Simulation summary

We ran TASK on near-interfacial H_i defect in an a-Al$_2$O$_3$/a-InGaZn$_4$O$_7$ stack (host a-Al$_2$O$_3$, depth from interface 1: 3.9 Å, bonded neighbors: 1 O at q = +1, 2 Al at q = -1) (remark: one site in one model; one charge is only metastable; the same calculation in HSE06 missed its lab check) and found that its +1/0 trap level above the valence band edge of amorphous InGaZn$_4$O$_7$ is 4.68 eV and its +1/-1 trap level above the valence band edge of amorphous InGaZn$_4$O$_7$ is 2.70 eV.